When HfZr3O8 [Pmm2] is calculated with DFT-PBEsol (remark: doubtful), the hole effective mass (harmonic mean over directions) is 1.724 m₀.
We ran HSE06@PBE on tetragonal GeSi5N8 [I-4, No. 82] (+3% (001) biaxial strain) and found that its computed energy band gap is 4.93 eV.
We ran DFT-PBE on tetragonal Mn2NiAu [P4/mmm, No. 123] and found that its N(E) within ~0.2 eV of E_F is 0.680 states/eV per atom, its Fermi velocity averaged over the Fermi surface is 4.317 10⁵ m/s, its DOS spin polarization near E_F is -49.40 % and its maximum local spin moment is 3.664 Bohr magnetons.
We ran PET-OMat-S (machine-learned potential) on orthorhombic Mg2Sn3S4Se [Imm2, No. 44] (remark: without LO-TO splitting) and found that its top zone-centre optical mode is 281 cm-1.
When cubic perovskite lead metastannate is calculated with optB88-vdW, the VRH shear modulus G is 80.75 GPa, the Young's modulus E in the Hill approximation is 201.6 GPa, the elastic constant C11 is 239.1 GPa, the elastic constant C12 is 80.77 GPa and the elastic constant C44 is 81.83 GPa.
We ran DFT (LDA) on rhombohedral Ag5F3Cl2 [R-3m, No. 166] (under 3 GPa pressure) and found that its computed energy band gap is 0.00 eV.
When tetragonal Sr2HfTiO6 [I4/m, No. 87] is calculated with DFT-PBE (remark: doubtful), the hole effective mass (harmonic mean over directions) is 1.871 m₀.
We ran rev-vdW-DF2 on rhombohedral TaSi4C4Sn [R3m, No. 160] and found that its density is 5.973 g/cc, its mean nearest-neighbour distance is 1.997 Å, its lattice parameter a is 3.089 Å, its lattice parameter c is 46.45 Å and its Ta-site bond distance averaged over the first neighbor shell is 2.673 Å.